Computed values

r2SCAN+D3(BJ) gives C7H4Br2O (P21/m) (+3% biaxial strain in the (010) plane) a reciprocal of the direction-averaged inverse hole effective mass of 1.398 m0, an E(ε) − E(0) of 1.792 meV/atom and a direction-averaged in-plane stress σ_ip (positive for tension) of 0.676 GPa.
optB88-vdW predicts that trigonal Mo₂W₂Se₃Te₅ (P3m1) has a reciprocal of the direction-averaged inverse hole effective mass of 1.686 m0.
r2SCAN gives trigonal CuAgBrI (P3m1) a reciprocal of the direction-averaged inverse hole effective mass of 0.603 m0.
EV93 gives ZnAl4As4S (R3m) a reciprocal of the direction-averaged inverse hole effective mass of 0.354 m0.
PBEsol gives tetragonal Cu₂MgSiS₄ (I-42m) a reciprocal of the direction-averaged inverse hole effective mass of 0.622 m0, a Hill shear modulus of 29.99 GPa, a Young's modulus E in the Hill approximation of 80.40 GPa, a second-order elastic constant C11 of 113.7 GPa and a second-order elastic constant C12 of 76.60 GPa.
r2SCAN gives MgLaScO4 (Aem2) (remark: doubtful) a reciprocal of the direction-averaged inverse hole effective mass of 2.157 m0.
LDA predicts that tetragonal Sc₂Sr₂O₅ (P4/mmm) (-3% uniaxial strain along [100]) (remark: doubtful) has a reciprocal of the direction-averaged inverse hole effective mass of 1.164 m0.
LDA gives hexagonal ZrSiC₂ (P6₃mc) a reciprocal of the direction-averaged inverse hole effective mass of 0.212 m0.
LDA predicts that Y2STeH2 (P-3m1) has a reciprocal of the direction-averaged inverse hole effective mass of 0.351 m0.
r2SCAN+D3(BJ) gives monoclinic POF (P2₁) (+1.2% uniaxial strain along [001]) (remark: doubtful) a reciprocal of the direction-averaged inverse hole effective mass of 1.078 m0.
BLYP+D3 predicts that trigonal SnMg₄SiO₈ (P3m1) has a reciprocal of the direction-averaged inverse hole effective mass of 2.906 m0.
MS2 gives hexagonal BN (-4.5% biaxial strain in the (0001) plane) (remark: doubtful) a reciprocal of the direction-averaged inverse hole effective mass of 0.943 m0.
PBEsol predicts that monoclinic V₂Ca₃O₈ (C2/m) (-0.75% uniaxial strain along [010]) has a reciprocal of the direction-averaged inverse hole effective mass of 2.227 m0, an E(ε) − E(0) of 0.277 meV/atom and a tension-positive uniaxial stress of -0.856 GPa.
r2SCAN+D3(BJ) predicts that ScBr2I (C2/m) (+1.2% biaxial strain in the (001) plane) has a reciprocal of the direction-averaged inverse hole effective mass of 0.751 m0, an E(ε) − E(0) of 1.231 meV/atom and a direction-averaged in-plane stress σ_ip (positive for tension) of 0.546 GPa.
HLE17 predicts that wurtzite-stannite Cu2CdGeS4 (Pmn21) has a reciprocal of the direction-averaged inverse hole effective mass of 0.716 m0.
mBJ predicts that tetragonal SnAl₄SiTe₂ (I-4) (on the lattice of Al4SnSiSe2) has a reciprocal of the direction-averaged inverse hole effective mass of 0.366 m0.
rVV10 predicts that monoclinic C₁₈H₁₀Cl₂P₂ (P2₁/c) (remark: doubtful) has a reciprocal of the direction-averaged inverse hole effective mass of 5.955 m0.
MGGAC gives rhombohedral NbAu₃SeTe₃ (R3m) a reciprocal of the direction-averaged inverse hole effective mass of 0.325 m0.
PBEsol gives trigonal GaInLu₂C₂O₂ (P3m1) a reciprocal of the direction-averaged inverse hole effective mass of 0.490 m0, a Hill shear modulus of 83.33 GPa, a Young's modulus E in the Hill approximation of 211.2 GPa, a second-order elastic constant C11 of 288.0 GPa and a second-order elastic constant C12 of 76.49 GPa.
mBJ predicts that monoclinic MoWSSe₃ (Pm) (-1.6% uniaxial strain along [010]) has a reciprocal of the direction-averaged inverse hole effective mass of 0.965 m0.
MS1 predicts that Rb3BiAs6Se12 (P-3) has a reciprocal of the direction-averaged inverse hole effective mass of 2.517 m0.
r2SCAN predicts that orthorhombic Sr₂Si has a reciprocal of the direction-averaged inverse hole effective mass of 0.360 m0.
rVV10 predicts that monoclinic C₂H₈CdI₂N₄Se₂ (P2₁/c) has a reciprocal of the direction-averaged inverse hole effective mass of 2.389 m0.
rVV10 gives monoclinic C₁₀H₁₀Cl₂N₂Pd (C2/m) (remark: doubtful) a reciprocal of the direction-averaged inverse hole effective mass of 4.598 m0.